We ran transition-state theory on HSE06-D3(BJ)//r2SCAN+rVV10 on the reaction O-H* + Mo(cht)(CO)3 → O-Mo(CO)3(cht·H)* (Mo(cht)(CO)3 = tricarbonyl(cycloheptatriene)molybdenum) on amorphous SiO2 with 4.1 OH/nm² (in-plane cell area 1.45 nm², pressure of the gas 10 Pa) (remark: r2SCAN+rVV10 missed its lab check on sticking probabilities; a lower path may exist; one patch of a glass that a learned potential made; the slab has a lower form) and found that its Arrhenius activation energy Ea with the adsorbed state as initial state, T = 250 °C is 1.13 eV, its log10 of the rate constant from the adsorbed state in s⁻¹ at 250 °C is 2.9, its log10 of the rate constant of the reverse reaction in s⁻¹ at 250 °C is 3.2 and its log10 of the forward rate per site in s⁻¹ at 250 °C, ignoring the reverse reaction is -0.9.